Calculations on Al4 Mg1 Pd5 [P4/mmm] (-1% equibiaxial strain in (100)) with LDA yield a density of states within about 0.2 eV of the Fermi level of 0.335 states/eV per atom. With PBEsol, we obtain for IrF4 [Fdd2] (at 7.5 GPa) a density of states within about 0.2 eV of the Fermi level of 0.621 states/eV per atom and a spin polarisation near the Fermi level of -93.32 %. Calculations on Ni7 V1 [P-6m2] with PBEsol yield a density of states within about 0.2 eV of the Fermi level of 1.568 states/eV per atom, a shear modulus (Hill average) of 92.02 GPa, a Young's modulus (Hill average) of 244.6 GPa, an elastic constant C11 of 378.4 GPa, an elastic constant C12 of 183.5 GPa and an elastic constant C13 of 148.6 GPa. Calculations on W2RuCo5 [Amm2] (+3% uniaxial strain along [010], other dimensions held) with r2SCAN+rVV10 yield a density of states within about 0.2 eV of the Fermi level of 0.888 states/eV per atom. With r2SCAN+D3(BJ)-ATM, we obtain for Al1 Nb2 Ru4 Ti1 [R-3m] (+2% (0001) biaxial strain, out-of-plane dimension fixed) a density of states within about 0.2 eV of the Fermi level of 0.456 states/eV per atom, an energy relative to the unstrained cell of 19.83 meV/atom and a mean in-plane stress, positive in tension of 10.34 GPa. Calculations on Al1 Co3 Mn2 [Cmmm] (under uniaxial strain of -1% in the [001] direction) with PBEsol yield a density of states within about 0.2 eV of the Fermi level of 0.446 states/eV per atom, a spin polarisation near the Fermi level of 89.11 %, a largest spin moment on one atom of 2.644 μB, an energy relative to the unstrained cell of 0.718 meV/atom and a uniaxial stress, positive in tension of -1.926 GPa. Calculations on Ag1 B1 Cu1 Ga1 O4 [I-4] (with the lattice vectors of NaAgGaBO4) with PBEsol yield a density of states within about 0.2 eV of the Fermi level of 0.541 states/eV per atom. Calculations on Ag2 Pd3 [P4/mmm] (+1% equibiaxial strain in (001)) with r2SCAN+SOC yield a density of states within about 0.2 eV of the Fermi level of 0.751 states/eV per atom. With SCAN+rVV10, we obtain for Ag1 Cu1 P1 S4 [I-4] (+1.5% equibiaxial strain in (001)) (remark: doubtful: the average over energy may be far from the value at the Fermi level itself, and can even change the other way) a density of states within about 0.2 eV of the Fermi level of 0.607 states/eV per atom. With r2SCAN, we obtain for Ge3 Mg2 [Pnnm] a density of states within about 0.2 eV of the Fermi level of 0.308 states/eV per atom. Calculations on Ag3 Cu1 Pt4 [P3m1] with r2SCAN yield a density of states within about 0.2 eV of the Fermi level of 0.836 states/eV per atom. With PBEsol, we obtain for Ag1 Cu2 Ga1 Te4 [I-42m] a density of states within about 0.2 eV of the Fermi level of 0.582 states/eV per atom. With r2SCAN, we obtain for HfAl4C5 [R-3m] a density of states within about 0.2 eV of the Fermi level of 0.416 states/eV per atom. With HSE06, we obtain for Ag2 Ga3 Y2 [C2/m] a density of states within about 0.2 eV of the Fermi level of 0.311 states/eV per atom. Calculations on C1 Hf1 In1 Nb1 [P-3m1] with PBEsol yield a density of states within about 0.2 eV of the Fermi level of 0.293 states/eV per atom, a shear modulus (Hill average) of 105.6 GPa, a Young's modulus (Hill average) of 258.5 GPa, an elastic constant C11 of 307.7 GPa, an elastic constant C12 of 79.44 GPa and an elastic constant C13 of 89.51 GPa. With HSE06, we obtain for BaPdP [P63/mmc] a density of states within about 0.2 eV of the Fermi level of 0.330 states/eV per atom.